DFT results

ωB97M-V without VV10//ωB97X-D3(BJ) gives gaseous [GaI3]2 (name: gallium triiodide dimer) a molecular dipole moment of 0.75 D.
scalar-relativistic r²SCAN gives a pair of neutral B and P atoms in vacuum (μ < 0 if P is δ−, lowest-energy electronic solution found) a dipole moment with the atoms 0.7 Å apart of 0.82 D, a dipole moment with the atoms 0.8 Å apart of 0.87 D, a dipole moment with the atoms 0.9 Å apart of 0.49 D, a dipole moment with the atoms 1 Å apart of -0.13 D, a dipole moment with the atoms 1.1 Å apart of -0.67 D and a dipole moment with the atoms 1.2 Å apart of -0.99 D.